Computed values

Pt2 Ru1 V1 (P4/mmm) by r2SCAN -> mean Bader basin volume V_Bader of V 9.1 Å^3, mean Bader basin volume V_Bader of Ru 14.5 Å^3, mean Bader basin volume V_Bader of Pt 16.7 Å^3
LaUBe26 (F432) by r2SCAN -> NN Be–Be separation 2.16 Å, minimum uranium–beryllium bond distance d_min 3.02 Å, minimum lanthanum–beryllium bond distance d_min 3.06 Å
Ba4LuRe2O12 (R-3m) by r2SCAN -> Fermi-level DOS including spin-orbit effects 0.34 per eV per atom
Bi1 O6 Os1 Rb1 (P312) by r2SCAN -> valence-band separation Ev1 − Ev2 1.05 eV